compound & case & theory & remark & QCC C_Q for Zn-67 [MHz] & quadrupole asymmetry parameter η \\
\hline
Ga-Zn-O in the amorphous phase (Ga:Zn at. ratio 1:1) & Zn atom (neighbours O at 1.97, 2.07, 2.08 and 2.22 Å; H at 1.65 Å; nearest metal Zn at 2.97 Å; 1.65 Å from the defect) at interstitial H (charge -1; as H on metal; nearest metals Zn at 1.7 Å, Zn at 1.8 Å, Ga at 3.0 Å, Ga at 3.1 Å and Ga at 3.1 Å) & r2SCAN meta-GGA & such values missed their lab check; a learned potential made the glass; usually not the lowest form at this charge & -24.1 & 0.69 \\